* HCOOH adsorbed on hydroxylated wurtzite ZnO(0001) with 5.6 bridging OH per nm², coverage 0.92 per nm², intact: r2SCAN+rVV10 (remark: the slab has an unscreened polarization field; at best metastable, as a reacted form is lower in r2SCAN+rVV10; a bond of the surface opens) surface deformation energy 2.04 eV, adsorbate preparation energy 1.91 eV, interaction energy of the deformed adsorbate and surface -5.43 eV, change in nonlocal dispersion energy on adsorption -0.22 eV, ΔE_ZPE on adsorption 0.09 eV, highest adsorbate harmonic frequency 3008 cm^-1
* C2H6 on alpha-cristobalite SiO2(101) bearing 4.9 surface F per nm², coverage 0.61 per nm², intact: r2SCAN+rVV10 surface deformation energy 0.00 eV, adsorbate preparation energy 0.00 eV, interaction energy of the deformed adsorbate and surface -0.24 eV, change in nonlocal dispersion energy on adsorption -0.15 eV
* GaMe3 adsorbed on bare tetragonal W2N(001), of the β-Mo2N type, coverage 0.68 per nm², intact: r2SCAN+rVV10 (remark: the surface is metastable, as it has a lower form; at best metastable, as a reacted form is lower in r2SCAN+rVV10) surface deformation energy 0.28 eV, adsorbate preparation energy 0.87 eV, interaction energy of the deformed adsorbate and surface -2.73 eV, change in nonlocal dispersion energy on adsorption -0.63 eV
* Ti(OiPr)4 adsorbed on fluorinated bixbyite Y2O3(111), with 3.1 bridging F per nm², coverage 0.52 per nm², intact: r2SCAN+rVV10 surface deformation energy 0.42 eV, adsorbate preparation energy 1.05 eV, interaction energy of the deformed adsorbate and surface -4.77 eV, change in nonlocal dispersion energy on adsorption -1.01 eV
* ZrCp(NMe2)3 adsorbed on fluorinated bixbyite In2O3(111), with 3.4 bridging F per nm², coverage 0.56 per nm², intact: r2SCAN+rVV10 (remark: a bond of the surface opens) surface deformation energy 1.39 eV, adsorbate preparation energy 1.79 eV, interaction energy of the deformed adsorbate and surface -5.94 eV, change in nonlocal dispersion energy on adsorption -1.02 eV
* SiH3(NMe2) adsorbed on β-Si3N4(0001) with 6.0 Cl and 6.0 NH per nm², coverage 0.67 per nm², intact: r2SCAN+rVV10 surface deformation energy 0.00 eV, adsorbate preparation energy 0.00 eV, interaction energy of the deformed adsorbate and surface -0.32 eV, change in nonlocal dispersion energy on adsorption -0.22 eV
* O3 on the (001) face of fluorinated monoclinic ZrO2 with 7.5 bridging F/nm², coverage 0.93 per nm², intact: r2SCAN+rVV10 surface deformation energy 0.08 eV, adsorbate preparation energy 0.01 eV, interaction energy of the deformed adsorbate and surface -0.83 eV, change in nonlocal dispersion energy on adsorption -0.21 eV, ΔE_ZPE on adsorption 0.05 eV, highest adsorbate harmonic frequency 1221 cm^-1
* Zr(NMe2)4 adsorbed on bare Cu2O(111), coverage 0.81 per nm², intact: r2SCAN+rVV10 surface deformation energy 1.18 eV, adsorbate preparation energy 2.76 eV, interaction energy of the deformed adsorbate and surface -8.04 eV, change in nonlocal dispersion energy on adsorption -1.08 eV
* N2O on GaN(0001) with the top Ga atoms 75% OH- and 25% H2O-covered, coverage 0.95 per nm², intact: r2SCAN+rVV10 (remark: the slab has an unscreened polarization field; the surface is metastable, as it has a lower form) surface deformation energy 0.02 eV, adsorbate preparation energy 0.00 eV, interaction energy of the deformed adsorbate and surface -0.30 eV, change in nonlocal dispersion energy on adsorption -0.13 eV, ΔE_ZPE on adsorption 0.02 eV, highest adsorbate harmonic frequency 2354 cm^-1
* MeOH adsorbed on Ge(111), with one H on each top Ge atom, coverage 0.80 per nm², intact: r2SCAN+rVV10 surface deformation energy 0.01 eV, adsorbate preparation energy 0.00 eV, interaction energy of the deformed adsorbate and surface -0.22 eV, change in nonlocal dispersion energy on adsorption -0.13 eV, ΔE_ZPE on adsorption 0.02 eV, highest adsorbate harmonic frequency 3772 cm^-1
* CH4/r-GeO2(110) (clean), coverage 0.93 per nm², intact: r2SCAN+rVV10 surface deformation energy 0.01 eV, adsorbate preparation energy 0.02 eV, interaction energy of the deformed adsorbate and surface -0.33 eV, change in nonlocal dispersion energy on adsorption -0.15 eV, ΔE_ZPE on adsorption 0.04 eV, highest adsorbate harmonic frequency 3143 cm^-1
* N2 adsorbed on amorphous HfO2 with 6.7 F per nm², coverage 0.84 per nm², intact: r2SCAN+rVV10 (remark: one small patch, and a learned potential made the glass; the surface is metastable, as it has a lower form) surface deformation energy 0.05 eV, adsorbate preparation energy 0.00 eV, interaction energy of the deformed adsorbate and surface -0.47 eV, change in nonlocal dispersion energy on adsorption -0.11 eV, ΔE_ZPE on adsorption 0.05 eV, highest adsorbate harmonic frequency 2452 cm^-1